DFT results

Cd2 Mg1 O6 W1 in R3
functional: HSE
theoretical E_g^dir: 4.076 eV

Ga3 Os1 in P42/mnm, +2.4% biaxial strain parallel to (001), zero out-of-plane strain
functional: HSE
theoretical E_g^dir: 1.419 eV